Simulation summary

formula  system  method  remark  result
Fm-3m BaO(100) covered by P-31m BaSb2O6(10-12)  -  r²SCAN+rVV10 with HSE06 band edges  -  valence band step from BaO to BaSb2O6 -2.10 eV; conduction band step from BaO to BaSb2O6 -0.46 eV
substitutional B at the Al(001)/Ge(001) interface, on the Ge site  1.55×10¹⁴ per cm²  r²SCAN  the reference site may not be converged; an idealized interface; this method failed its lab check  segregation energy from bulk Ge -0.35 eV
Fm-3m NbC(100) on R-3m GeSb2Te4(0001)  -  r²SCAN+rVV10  this method failed a lab check: work of separation  separation work 0.61 J m-2
β-silicon nitride-type Si3N4(10−10)–RuAl(110) interface  -  r²SCAN+rVV10  this method failed its lab check  ideal work of separation (W_sep) 2.77 J m-2; work of adhesion (limited to the metal's work of cohesion) 2.77 J m-2; Young–Dupré contact angle 89 °